Computed values

formula, symmetry, theory, calculated band gap [eV]
ordered Hg0.4Zn0.6S0.4Te0.6, Imm2, HSE06, 0.70